Computed values

According to HSE06 hybrid DFT, a nearest-neighbor F_{O}–F_{O} pair in α-Al2O3 (R-3c) (charge -1, spin 1/2, about C1 symmetry, nucleus: O with 4 Al at 1.80 to 2.06 Å, 2.97 Å from the atom with the most spin) (remark: this charge is never the stable one) has a ¹⁷O isotropic hyperfine coupling constant of -86.0 MHz, an axial component of the ¹⁷O hyperfine tensor, (A∥ − A_iso)/2 of -8.09 MHz, an atomic spin population (Voronoi partitioning) of 0.065 electrons, a s-projected spin magnetization within the atom's PAW sphere of 0.009 electrons and a p-projected spin magnetization within the atom's PAW sphere of 0.036 electrons.
At the HSE06 hybrid DFT level, vanadium (V, which isn't a vacancy) on Mg's site in MgO (Fm-3m) (charge +1, spin 1, about D4h symmetry, nucleus: O with 1 V at 2.08 Å and 5 Mg at 2.11 to 2.14 Å, 2.08 Å from the atom with the most spin, mean of 2 alike) shows a ¹⁷O isotropic hyperfine coupling constant of 0.92 MHz, an axial component of the ¹⁷O hyperfine tensor, (A∥ − A_iso)/2 of 1.72 MHz, a ¹⁷O NQCC of -1.48 MHz, a nuclear quadrupole coupling asymmetry η of 0.00, an atomic spin population (Voronoi partitioning) of 0.039 electrons and a p-projected spin magnetization within the atom's PAW sphere of 0.015 electrons.
At the PBEsol on HSE06 geometries level, F on O's site next to Zr on Hf's site in HfO2 (Pca21) (charge 0, spin 1/2, on the O site with 3 Hf at a mean 2.10 Å, about C1 symmetry, nucleus: O with 2 Hf at 2.01 to 2.09 Å and 1 Zr at 2.20 Å, 2.2 Å from the atom with the most spin) (remark: the electron may be partly the host's own) shows a ¹⁷O isotropic hyperfine coupling constant of -3.87 MHz, an axial component of the ¹⁷O hyperfine tensor, (A∥ − A_iso)/2 of -4.18 MHz, a ¹⁷O NQCC of 1.57 MHz and an atomic spin population (Voronoi partitioning) of 0.056 electrons.
At the r2SCAN on HSE06 geometries level, a nearest-neighbor Ca_{Ga}–Sn_{Ga} pair in beta-Ga2O3 (charge +1, spin 1/2, on the Ga site with 6 O at a mean 2.00 Å and the Ga site with 6 O at a mean 2.00 Å, about C1 symmetry, nucleus: O with 2 Ga at 1.90 to 2.06 Å and 1 Ca at 2.30 Å, with the most spin) (remark: in a test radical the isotropic part was over 25% off the all-electron value) shows a ¹⁷O isotropic hyperfine coupling constant of -90.6 MHz and an axial component of the ¹⁷O hyperfine tensor, (A∥ − A_iso)/2 of -106 MHz.
At the DD-PBE0 on HSE06 geometries level, the Tc_{Ti} defect in tetragonal TiSrO3 (charge +1, spin 1, about C1 symmetry, nucleus: O with 1 Tc at 1.97 Å, 1 Ti at 1.99 Å and 2 Sr at 2.69 to 2.70 Å, 1.97 Å from the atom with the most spin) (remark: some of the distortion may be the host's own) shows a ¹⁷O isotropic hyperfine coupling constant of -1.12 MHz, an axial component of the ¹⁷O hyperfine tensor, (A∥ − A_iso)/2 of 4.35 MHz, a ¹⁷O NQCC of -3.45 MHz and an atomic spin population (Voronoi partitioning) of 0.111 electrons.
At the PBEsol on HSE06 geometries level, the Co_{Ti} defect in anatase TiO2 (charge +2, spin 3/2, about C1 symmetry, nucleus: O with 1 Co at 1.83 Å and 2 Ti at 2.16 to 2.32 Å, 1.83 Å from the atom with the most spin) (remark: a lower, rearranged state exists; another electronic state than HSE06's) shows a ¹⁷O isotropic hyperfine coupling constant of -9.32 MHz, an axial component of the ¹⁷O hyperfine tensor, (A∥ − A_iso)/2 of -30.3 MHz, a ¹⁷O NQCC of -6.42 MHz and an atomic spin population (Voronoi partitioning) of 0.604 electrons.
According to PBEsol on HSE06 geometries, a nearest-neighbor Al_{Y}–Vac_{O} pair in cubic Y2O3 (Ia-3) (charge +1, spin 1/2, on the Y site with 6 O at a mean 2.28 Å, about C1 symmetry, nucleus: O with 4 Y at 2.21 to 2.35 Å, 2.21 Å from the atom with the most spin) has a ¹⁷O isotropic hyperfine coupling constant of -17.8 MHz, an axial component of the ¹⁷O hyperfine tensor, (A∥ − A_iso)/2 of -4.01 MHz and an atomic spin population (Voronoi partitioning) of 0.065 electrons.
According to r2SCAN on HSE06 geometries, a nearest-neighbor Mg_{In}–Mg_{In} pair in bixbyite In2O3 (charge -1, spin 1/2, on the In site with 6 O at a mean 2.18 Å and the In site with 6 O at a mean 2.19 Å, about C1 symmetry, nucleus: O with 3 In at 2.14 to 2.20 Å and 1 Mg at 2.18 Å, 2.8 Å from the atom with the most spin) (remark: this charge is never the stable one; in a test radical the isotropic part was over 25% off the all-electron value) has a ¹⁷O isotropic hyperfine coupling constant of -5.24 MHz and an axial component of the ¹⁷O hyperfine tensor, (A∥ − A_iso)/2 of -7.80 MHz.
According to DD-PBE0 on HSE06 geometries, a nearest-neighbor F_{O}–Si_{Ge} pair in quartz-type GeO2 (charge 0, spin 1/2, about C1 symmetry, nucleus: O with 1 Si at 1.62 Å and 1 Ge at 1.75 Å, 3.49 Å from the atom with the most spin) (remark: this charge is never the stable one) has a ¹⁷O isotropic hyperfine coupling constant of -7.00 MHz, an axial component of the ¹⁷O hyperfine tensor, (A∥ − A_iso)/2 of -0.61 MHz, a ¹⁷O NQCC of -6.77 MHz and an atomic spin population (Voronoi partitioning) of 0.009 electrons.
According to HSE06 hybrid DFT, a nearest-neighbor Al_{Si}–Si_{Hf} pair in HfSiO4 (I41/amd) (charge -2, spin 1/2, about C1 symmetry, nucleus: O with 2 Si at 1.65 to 1.77 Å and 1 Hf at 2.25 Å, 1.77 Å from the atom with the most spin) has a ¹⁷O isotropic hyperfine coupling constant of -17.3 MHz, an axial component of the ¹⁷O hyperfine tensor, (A∥ − A_iso)/2 of -5.87 MHz, a ¹⁷O NQCC of 4.09 MHz, a nuclear quadrupole coupling asymmetry η of 0.49, an atomic spin population (Voronoi partitioning) of 0.031 electrons and a s-projected spin magnetization within the atom's PAW sphere of 0.002 electrons.
At the HSE06 hybrid DFT level, Re on Zn's site in wurtzite ZnO (P63mc) (charge +3, spin 1, about C3v symmetry, nucleus: O with 3 Zn at 1.98 to 1.99 Å and 1 Re at 2.10 Å, 2.1 Å from the atom with the most spin) shows a ¹⁷O isotropic hyperfine coupling constant of 2.36 MHz, an axial component of the ¹⁷O hyperfine tensor, (A∥ − A_iso)/2 of 1.81 MHz, a ¹⁷O NQCC of -1.27 MHz, a nuclear quadrupole coupling asymmetry η of 0.00, an atomic spin population (Voronoi partitioning) of 0.037 electrons and a s-projected spin magnetization within the atom's PAW sphere of -0.001 electrons.
According to PBEsol on HSE06 geometries, a nearest-neighbor N_{O}–Zr_{La} pair in A-type La2O3 (charge +3, spin 1/2, on the O site with 4 La at a mean 2.39 Å, about C1 symmetry, nucleus: O with 1 Zr at 2.14 Å and 4 La at 2.70 to 2.94 Å, 2.73 Å from the atom with the most spin) has a ¹⁷O isotropic hyperfine coupling constant of -6.05 MHz, an axial component of the ¹⁷O hyperfine tensor, (A∥ − A_iso)/2 of -4.99 MHz, a ¹⁷O NQCC of 1.04 MHz and an atomic spin population (Voronoi partitioning) of 0.032 electrons.
According to DD-PBE0 on HSE06 geometries, a nearest-neighbor F_{O}–Y_{Zr} pair in ZrHfO4 (Pc) (polar orthorhombic phase, Hf and Zr in alternate (001) planes, charge +1, spin 1/2, on the O site with 1 Hf and 2 Zr at a mean 2.11 Å, about C1 symmetry, nucleus: O with 2 Hf at 2.09 to 2.13 Å and 1 Zr at 2.19 Å, 2.7 Å from the atom with the most spin) (remark: a lower, rearranged state exists) has a ¹⁷O isotropic hyperfine coupling constant of -7.05 MHz, an axial component of the ¹⁷O hyperfine tensor, (A∥ − A_iso)/2 of -8.24 MHz, a ¹⁷O NQCC of 0.82 MHz and an atomic spin population (Voronoi partitioning) of 0.047 electrons.
At the PBEsol on HSE06 geometries level, a nearest-neighbor F_{O}–F_{O} pair in monoclinic ZrO2 (charge +1, spin 1/2, on the O site with 3 Zr at a mean 2.09 Å and the O site with 3 Zr at a mean 2.09 Å, about C1 symmetry, nucleus: O with 4 Zr at 2.13 to 2.30 Å, 2.13 Å from the atom with the most spin) shows a ¹⁷O isotropic hyperfine coupling constant of 1.98 MHz, an axial component of the ¹⁷O hyperfine tensor, (A∥ − A_iso)/2 of -6.30 MHz, a ¹⁷O NQCC of 0.45 MHz and an atomic spin population (Voronoi partitioning) of 0.071 electrons.
According to PBEsol on HSE06 geometries, Zn on Ga's site next to a vacancy of O in InGaZnO4 (P2/m) (Ga and Zn ordered in rows, charge 0, spin 1/2, on the O site with 2 Ga and 2 Zn at a mean 1.99 Å, about Cs symmetry, nucleus: O with 1 Zn at 1.97 Å and 3 In at 2.17 to 2.18 Å, 1.97 Å from the atom with the most spin, mean of 2 alike) (remark: this charge is never the stable one) has a ¹⁷O isotropic hyperfine coupling constant of -44.8 MHz, an axial component of the ¹⁷O hyperfine tensor, (A∥ − A_iso)/2 of -4.11 MHz, a ¹⁷O NQCC of -1.36 MHz and an atomic spin population (Voronoi partitioning) of 0.036 electrons.
According to r2SCAN on HSE06 geometries, a nearest-neighbor N_{O}–Na_{i} pair in low quartz (SiO2) (charge +1, spin 1/2, about C1 symmetry, nucleus: O with 2 Si at 1.61 Å, 2.67 Å from the atom with the most spin) (remark: in a test radical the isotropic part was over 25% off the all-electron value) has a ¹⁷O isotropic hyperfine coupling constant of -13.2 MHz and an axial component of the ¹⁷O hyperfine tensor, (A∥ − A_iso)/2 of -5.52 MHz.